First-principles data

DFT (PBE) predicts that NaLaW₂Se₈ [I4̄] has an electron effective mass of 0.96 m0.

DFT (PBEsol) gives CdZnSiO₄ [Imma] an electron effective mass of 0.24 m0.

rev-vdW-DF2 predicts that Sn3SeO6 [P-1] (-1.6% biaxial strain in the (001) plane) has an electron effective mass of 0.71 m0.

revTPSS predicts that MgPbO₂ [P4mm] has an electron effective mass of 0.68 m0.

DFT (PBE) gives Cd5SSe4 [R3m] (+1% biaxial strain in the (001) plane) an electron effective mass of 0.07 m0.

r2SCAN+D3(BJ) predicts that ScInSe₃ [P3m1] has an electron effective mass of 0.71 m0.

GLLB-SC gives In₃GaSe₃S [P3m1] an electron effective mass of 0.12 m0.

DFT (PBEsol) gives In3Al2P4Sb [Cm] an electron effective mass of 0.09 m0.

DFT (PBEsol) gives La3Al3N2O6 [Cm] (-3% uniaxial strain along [010]) an electron effective mass of 0.47 m0.

LAK predicts that WMoSe₂Te₂ [P6̄m2] (ε_[11̄00] = +0.75%, uniaxial) has an electron effective mass of 0.46 m0.

DFT (PBE) gives Mg₄SSeTe₂ [P3m1] an electron effective mass of 0.21 m0.

WC predicts that Si₂GeN₄ [P2₁/m] (shear strain of +3.6% between the [100] and [010] directions) (remark: doubtful) has an electron effective mass of 0.49 m0.

DFT-LDA gives GeSi₂O₆ [C222] (at 6 GPa) an electron effective mass of 0.90 m0.

DFT (PBE) predicts that Sc₂GeSiO₇ [Cm] (shear strain of +3% between the [010] and [001] directions) has an electron effective mass of 2.40 m0.

PBE+rVV10L gives Zr₃HfO₈ [P4/mmm] (at 6 GPa) an electron effective mass of 0.81 m0.

rev-vdW-DF2 gives Sr2AlTaO6 [P4/mmm] an electron effective mass of 0.43 m0.

DFT (PBEsol) gives GaInO3 [R32] (+1.5% uniaxial strain along [0001], other dimensions held) an electron effective mass of 0.17 m0.

DFT (PBE) predicts that potassium tungstate [C2/m] (at 12 GPa) (remark: doubtful) has an electron effective mass of 2.33 m0.

DFT (PBE) predicts that NaMnAs [P4/nmm] ((110) biaxial strain, ε∥ = +2.4%, ε⊥ = 0) (remark: doubtful) has an electron effective mass of 1.76 m0.

DFT (PBEsol) predicts that MgZnSn₂O₆ [Pm] (ε_[010] = +0.5%, uniaxial) has an electron effective mass of 0.15 m0.

DFT (PBEsol) predicts that CsRb₅Au₂Ge₈ [Pmm2] ((001) biaxial strain, ε∥ = -2.4%, ε⊥ = 0) has an electron effective mass of 0.60 m0.

DFT (PBE) predicts that Ag₂LiScCl₆ [Fm3̄m] has an electron effective mass of 0.37 m0.

r2SCAN meta-GGA gives GaAlN₂ [Pmc2₁] (ε_[010] = -2%, uniaxial) an electron effective mass of 0.26 m0.

revPBE predicts that Na₈SeS₃ [Pm3̄m] has an electron effective mass of 0.29 m0.